Q: What does r²SCAN give for a near-interface N dangling bond back-bonded to three Ga atoms in Si₃N₄/GaN(11̄00) (0.8 Å into the GaN from interface 1, Fermi level set to the GaN valence-band maximum, relative to H₂ molecules) (remark: one site in one model; not checked against measurements)?
A: The formation energy of the charge state -1 defect from the hydrogen-passivated site is 3.44 eV.